Zn$_3$Hg$_2$S$_5$ (R3m), (11$\bar{2}$0) facet, 3.9 Å thick film | PBEsol | mean distance to the closest neighbouring atom: 2.297 Å | extent of the slab's atomic coordinates along the surface normal: 2.692 Å | separation of the closest pair of atoms: 2.234 Å
VZrHfN$_3$ (P3m1), (11$\bar{2}$0) facet, 7.9 Å thick film | PBE (remark: doubtful) | mean distance to the closest neighbouring atom: 2.060 Å | extent of the slab's atomic coordinates along the surface normal: 6.330 Å | separation of the closest pair of atoms: 1.904 Å
AlSc$_4$N$_5$ (C2/m), (100) facet, 18.0 Å thick film | PBEsol | mean distance to the closest neighbouring atom: 2.101 Å | extent of the slab's atomic coordinates along the surface normal: 16.67 Å | separation of the closest pair of atoms: 1.873 Å
AlCuAg (C2/m), (100) facet, 13.1 Å thick film | PBEsol | mean distance to the closest neighbouring atom: 2.642 Å | extent of the slab's atomic coordinates along the surface normal: 11.27 Å | separation of the closest pair of atoms: 2.544 Å